Simulation summary

* RbCdF3 [Pm-3m]: r2SCAN+rVV10 formation energy per atom -2.74 eV atom⁻¹
* K2LiLuF6 [Fm-3m]: r2SCAN0 magnetization M 0.00 μ_B/atom
* Y2Be4O7 [P-4]: r²SCAN bulk modulus B0 150 GPa
* GeReF8 [P4/mbm]: r2SCAN+rVV10 max. atomic moment 1.31 Bohr magnetons, saturation magnetisation μ_0M_s 0.00 T, energetic preference for ferromagnetism over the lowest-lying alternative ordering -69 meV per magnetic atom
* Li3BaF5 [R3m]: r²SCAN atomic volume 11.4 A^3/atom
* OsIrB2 [P-6m2]: r²SCAN formation energy per atom -0.23 eV atom⁻¹
* black phosphorus (P) [Cmce]: GGA-PBE formation energy per atom 0.00 eV atom⁻¹ [expt.: P (phase not stated): formation enthalpy = -4.2 kcal/mol (relative to solid P4)]
* CaNi3Pt2 [P6/mmm]: r²SCAN atomic volume 15.4 A^3/atom